In_3 cluster on 1L-MoTe2, lowest-energy 2D structure, lying flat by r2SCAN+rVV10 → shortest In-In bond length in the cluster 3.07 Å, min. distance to a surface tellurium atom 2.94 Å, total Bader charge of the cluster 0.58 e, cluster-projected net spin moment, Hirshfeld scheme 0.5 μ_B, cluster adhesion energy referenced to the unrelaxed gas-phase cluster in its supported shape (positive means bound) 1.89 eV